Simulation summary

formula; space group; system; theory; ⟨d_NN⟩ [Å]; vertical distance between the film's topmost and bottommost nuclei [Å]; smallest interatomic separation [Å]
As2CCa2Y2(11-20) surface; P-6m2, #187; 8.3 Å film; GGA-PBEsol; 2.562; 6.617; 2.243
CoF6FeNa2(110) surface; C2/m, #12; 8.9 Å film; GGA-PBE; 2.041; 7.979; 1.891